{"formula": "a 5-layer stack of BN in Ab Ba Ac Ba Ab stacking", "case": "sites lettered from the bottom, anions in capitals", "xc": "HSE06 on r²SCAN+rVV10 geometries", "remark": "not checked against measurements", "avg. ESP at layer 2 atoms minus avg. ESP at layer 1 atoms (bottom-up numbering) [mV]": 23.3, "avg. ESP at layer 3 atoms minus avg. ESP at layer 2 atoms (bottom-up numbering) [mV]": 112.2, "avg. ESP at layer 4 atoms minus avg. ESP at layer 3 atoms (bottom-up numbering) [mV]": -112.2, "avg. ESP at layer 5 atoms minus avg. ESP at layer 4 atoms (bottom-up numbering) [mV]": -23.3}
{"formula": "5-layer stack of WS2 in AbA BcB CaC BcB CbC stacking", "case": "stacking notation starts at the bottom, capitals mark anions", "xc": "HSE06 on r²SCAN+rVV10 geometries", "remark": "not checked against measurements", "avg. ESP at layer 2 atoms minus avg. ESP at layer 1 atoms (bottom-up numbering) [mV]": -41.7, "avg. ESP at layer 3 atoms minus avg. ESP at layer 2 atoms (bottom-up numbering) [mV]": -48.9, "avg. ESP at layer 4 atoms minus avg. ESP at layer 3 atoms (bottom-up numbering) [mV]": 48.3, "avg. ESP at layer 5 atoms minus avg. ESP at layer 4 atoms (bottom-up numbering) [mV]": -6.4}
{"formula": "a 4-layer stack of WSe2 in AbA BcB CaC AbA stacking", "case": "sites lettered from the bottom, anions in capitals", "xc": "optB86b-vdW", "remark": "not checked against measurements", "avg. ESP at layer 2 atoms minus avg. ESP at layer 1 atoms (bottom-up numbering) [mV]": -41.0, "avg. ESP at layer 3 atoms minus avg. ESP at layer 2 atoms (bottom-up numbering) [mV]": -50.8, "avg. ESP at layer 4 atoms minus avg. ESP at layer 3 atoms (bottom-up numbering) [mV]": -58.4}
{"formula": "a 5-layer stack of MoS2 in AbA BcB AbA BaB AbA stacking", "case": "sites lettered from the bottom, anions in capitals", "xc": "rev-vdW-DF2 with spin-orbit coupling", "remark": "not checked against measurements", "avg. ESP at layer 2 atoms minus avg. ESP at layer 1 atoms (bottom-up numbering) [mV]": -51.2, "avg. ESP at layer 3 atoms minus avg. ESP at layer 2 atoms (bottom-up numbering) [mV]": 60.0, "avg. ESP at layer 4 atoms minus avg. ESP at layer 3 atoms (bottom-up numbering) [mV]": -0.4, "avg. ESP at layer 5 atoms minus avg. ESP at layer 4 atoms (bottom-up numbering) [mV]": -8.7}